{"formula": "AuSr₂Ge₂", "sg": "C2/m", "case": "Zn interstitial (Znᵢ)", "xc": "r2SCAN meta-GGA", "remark": "with one Au atom pushed out of its site", "voltage for inserting one zinc atom [V]": -0.47, "lattice volume expansion due to a single zinc interstitial [Å^3]": 24.3}
{"formula": "BeSiAsP", "sg": "I212121", "case": "(110) surface", "xc": "r2SCAN+rVV10", "surface energy [J/m²]": 1.24}
{"formula": "chalcopyrite SnBeAs₂", "xc": "r2SCAN+rVV10", "formation energy from the elements [eV atom⁻¹]": -0.25}
{"formula": "CaPdCd2", "sg": "Pnma", "case": "neutral Ca vacancy", "xc": "r2SCAN meta-GGA", "vacancy-induced change in total magnetic moment [Bohr magnetons]": 0.00}
{"formula": "YNi2", "sg": "Fd-3m", "case": "(331) surface, no spin", "xc": "r2SCAN meta-GGA", "E_vac − EF [eV]": 3.32}
{"formula": "Al₅Mn₃", "sg": "P4/mmm", "xc": "r2SCAN, from the Fermi surface", "average unscreened plasma frequency [eV]": 3.57}
{"formula": "Ga₂GeSe", "sg": "I4̄2d", "xc": "r2SCAN+rVV10", "volume [Å^3/atom]": 23.4}
{"formula": "Ga₃AgY₂", "sg": "P3m1", "xc": "a learned potential, on slabs that it relaxed and DFT didn't", "mean surface energy γ of the equilibrium morphology (slabs relaxed by ML force field, not by DFT) [J/m²]": 1.40, "percentage area of the dominant form in the equilibrium habit, from slabs optimised with a machine-learned interatomic potential and not DFT [%]": 27, "flatness of the equilibrium crystal shape from slabs relaxed with a machine-learning potential rather than DFT": 1.137, "elongation of the equilibrium crystal shape from slabs relaxed with a machine-learned potential rather than DFT": 1, "sphericity Ψ of the Wulff construction from slabs optimized with a machine-learned interatomic potential and not with DFT": 0.96}